First-principles data

PBE0-D3(BJ)/SMD//B3LYP-D4 run on Si-H cleavage, SiH2(CH3)-H cluster for H-rich SiC or SiCO, OH⁻, aqueous, 1 M etchant, 3 more waters treated explicitly, associative channel (remark: this method missed its lab check; the change with temperature is unreliable) finished: log10(k_Eyring/s⁻¹) per bond at 80 °C with 1 mol/L etchant = 1.8